Calculated properties

Compound; Space group; Case; Functional; γ_surf [J m⁻²]
Ba6Ge5N2; Pmmn; (001) surface, ending in 2 Ba over Ge; r²SCAN; 0.6
LiBeAs; P4/nmm, #129; (100) slab, top layer half a plane of LiBeAs, then LiBeAs; r²SCAN; 0.7
Sc4PdAg3; P4/mmm, #123; (110) slab, top layer Sc4PdAg3, then Sc4PdAg3; r²SCAN; 1.2
BaNi2(PO4)2; R-3; (01-12) surface, ending in O over Ni; r2SCAN+U; 0.8